alpha-MoB$_2$ [P6/mmm, no. 191], carbon-for-boron substitution (CB), on 1 of 16 sublattice sites | LAK | electronic DOS in a window of about ±0.4 eV centered on the Fermi energy: 0.466 states/eV per atom
TiGe$_2$O$_6$ [C222, no. 21] | rigid-ion Morse (force field) (remark: doubtful: the cell and its end members may not have kept one structure) | energy of mixing ΔE$_{mix}$ (reference states: TiO$_2$ and GeO$_2$, both in space group P6222): 0.886 meV per atom